harmonic transition-state theory on r2SCAN+rVV10//rev-vdW-DF2 gives the reaction Mo(PhEt)* → Mo* + PhEt* on Mo(321) (PhEt: ethylbenzene) (remark: the same calculation in rev-vdW-DF2 missed its lab check on barriers; an adsorbate's ring lies on the surface, and has nearly left its metal; the barrier may be too low, as DFT didn't follow the whole path) a log10 of the forward rate constant in s⁻¹ at 200 °C of 3.2, a log10 of the forward rate constant in s⁻¹ at 300 °C of 5.0 and a log10 of the forward rate constant in s⁻¹ at 400 °C of 6.3.
harmonic transition-state theory on r2SCAN+rVV10//rev-vdW-DF2 predicts that the reaction ZrI* + H* → Zr* + HI* on Si-terminated ZrSi2(021) (axes c < a < b) (remark: the same calculation in rev-vdW-DF2 missed its lab check on barriers; the path's real top is probably higher; probably too high; only an estimate, as no saddle converged) has a lg(k_f/s⁻¹) at 200 °C, site-normalised, unit coverages of -15.2, a lg(k_f/s⁻¹) at 300 °C, site-normalised, unit coverages of -10.0, a lg(k_f/s⁻¹) at 400 °C, site-normalised, unit coverages of -6.3 and a log10 of the backward rate constant in site⁻¹ s⁻¹ at 300 °C and unit coverages of 12.5.
harmonic transition-state theory on rev-vdW-DF2 gives the surface reaction CH3CHCHC_ads → CH2CHCHC_ads + H_ads on single-crystal Co(0001) (remark: this method missed its lab check on barriers) a log10 of the forward rate constant in s⁻¹ at 200 °C of 9.8, a log10 of the forward rate constant in s⁻¹ at 300 °C of 10.3, a log10 of the forward rate constant in s⁻¹ at 400 °C of 10.6 and a log10 of the backward rate constant in site⁻¹ s⁻¹ at 300 °C and unit coverages of 7.4.
harmonic transition-state theory on r2SCAN+rVV10//rev-vdW-DF2 predicts that the reaction SiIOC(CH3)(CHC(CH3)(O))* ⟶ acac* + SiI* on a NiSi(010) slab terminated by Ni and Si (cell axes ordered b < a < c) (acac: acetylacetonate) (remark: the same calculation in rev-vdW-DF2 missed its lab check on barriers) has a log10 of the forward rate constant in s⁻¹ at 200 °C of 12.1, a log10 of the forward rate constant in s⁻¹ at 300 °C of 12.2, a log10 of the forward rate constant in s⁻¹ at 400 °C of 12.3 and a log10 of the backward rate constant in site⁻¹ s⁻¹ at 300 °C and unit coverages of 8.7.
harmonic transition-state theory on r2SCAN+rVV10//rev-vdW-DF2 predicts that the reaction Al(Me-amd)(C2H5)2* → Al(C2H5)2* + Me-amd* on Al/Cu-terminated η2-CuAl(001) (axes b < c < a) (Me-amd: N,N'-dimethylacetamidinate) (remark: the same calculation in rev-vdW-DF2 missed its lab check on barriers) has a log10 of the forward rate constant in s⁻¹ at 200 °C of 11.8, a log10 of the forward rate constant in s⁻¹ at 300 °C of 12.1, a log10 of the forward rate constant in s⁻¹ at 400 °C of 12.3, a log10 of the backward rate constant in site⁻¹ s⁻¹ at 300 °C and unit coverages of 7.5 and a log10 of the reactive sticking coefficient at 300 °C of 0.0.
harmonic transition-state theory on r2SCAN+rVV10//rev-vdW-DF2 gives the dissociation step *NH2NH → *NH2 + *NH on the (111) facet of Pt (remark: the same calculation in rev-vdW-DF2 missed its lab check on barriers) a log10 of the forward rate constant in s⁻¹ at 200 °C of 4.0, a log10 of the forward rate constant in s⁻¹ at 300 °C of 5.8, a log10 of the forward rate constant in s⁻¹ at 400 °C of 7.1 and a log10 of the backward rate constant in site⁻¹ s⁻¹ at 300 °C and unit coverages of -2.7.
harmonic transition-state theory on optB88-vdW//rev-vdW-DF2 gives *Si2H6 + *F → *SiH3SiH2 + *HF on tetragonal WSi2(112), Si-terminated, with 14.5 F/nm² preadsorbed (supercell area of 1.24 nm²) (remark: the same calculation in rev-vdW-DF2 missed its lab check on clean surfaces' barriers; the surface itself rearranges; the layer rearranges into a lower form than its reference; the layer has a lower arrangement that the search missed; the layer rearranges into a higher form than its reference, and a lower one may exist; may include a further rebuilding of the surface) a lg(k_f/s⁻¹) at 200 °C, site-normalised, unit coverages of -14.2, a lg(k_f/s⁻¹) at 300 °C, site-normalised, unit coverages of -9.7 and a lg(k_f/s⁻¹) at 400 °C, site-normalised, unit coverages of -6.5.
harmonic transition-state theory on optB88-vdW//rev-vdW-DF2 predicts that the dissociation of adsorbed NH3 to adsorbed NH2 and H on Ir(211) with 1.6 preadsorbed acetylacetonate ligands per nm² (1.82 nm² cell, acac: acetylacetonate) (remark: the same calculation in rev-vdW-DF2 missed its lab check on clean surfaces' barriers; the layer rearranges into a lower form than its reference; the layer has a lower arrangement that the search missed; counts from the reactant's rearranged layer; the search may have missed a lower arrangement of the layer) has a log10 of the forward rate constant in s⁻¹ at 200 °C of 2.1, a log10 of the forward rate constant in s⁻¹ at 300 °C of 4.0 and a log10 of the forward rate constant in s⁻¹ at 400 °C of 5.4.
harmonic transition-state theory on optB88-vdW//rev-vdW-DF2 predicts that the reaction CCHCHCHCCC* → CCHCHCHC* + C2* on Al/Ru-terminated RuAl(110) (remark: the same calculation in rev-vdW-DF2 missed its lab check on barriers) has a log10 of the forward rate constant in s⁻¹ at 200 °C of 5.9, a log10 of the forward rate constant in s⁻¹ at 300 °C of 7.1, a log10 of the forward rate constant in s⁻¹ at 400 °C of 8.0 and a log10 of the backward rate constant in site⁻¹ s⁻¹ at 300 °C and unit coverages of 4.6.
harmonic transition-state theory on r2SCAN+rVV10//rev-vdW-DF2 gives the reaction (MeCp)* → cyclo[C(CH2)CHCHCHCH]* + H* on Al-terminated D023-ZrAl3(110) (remark: the same calculation in rev-vdW-DF2 missed its lab check on barriers) a log10 of the forward rate constant in s⁻¹ at 200 °C of -0.8, a log10 of the forward rate constant in s⁻¹ at 300 °C of 1.5, a log10 of the forward rate constant in s⁻¹ at 400 °C of 3.1 and a log10 of the backward rate constant in site⁻¹ s⁻¹ at 300 °C and unit coverages of 3.7.
harmonic transition-state theory on r2SCAN+rVV10//rev-vdW-DF2 gives the reaction Si3H8* → SiH3SiH2SiH2* + H* on Si-terminated tetragonal MoSi2(112) precovered with 9.7 CO per nm² (supercell area of 1.24 nm²) (remark: the same calculation in rev-vdW-DF2 missed its lab check on clean surfaces' barriers; the surface itself rearranges; the layer rearranges into a lower form than its reference; the layer has a lower arrangement that the search missed; counts from the reactant's rearranged layer; the top may be too high, as its layer is in a higher form than the reactant's; may include a further rebuilding of the surface) a log10 of the forward rate constant in s⁻¹ at 200 °C of -7.5, a log10 of the forward rate constant in s⁻¹ at 300 °C of -4.0 and a log10 of the forward rate constant in s⁻¹ at 400 °C of -1.5.
harmonic transition-state theory on optB88-vdW//rev-vdW-DF2 predicts that the reaction H2O* → OH* + H* on Ru(0001) precovered with 11.8 F per nm² (1.02 nm² cell) (remark: the same calculation in rev-vdW-DF2 missed its lab check on clean surfaces' barriers; the barrier may be too high, as the path starts above the reactants' lowest state) has a log10 of the forward rate constant in s⁻¹ at 200 °C of -10.4, a log10 of the forward rate constant in s⁻¹ at 300 °C of -6.3, a log10 of the forward rate constant in s⁻¹ at 400 °C of -3.3, a log10 of the backward rate constant in site⁻¹ s⁻¹ at 300 °C and unit coverages of 7.4 and a log10 of the reactive sticking coefficient at 300 °C, neglecting site blocking by the layer of -10.6.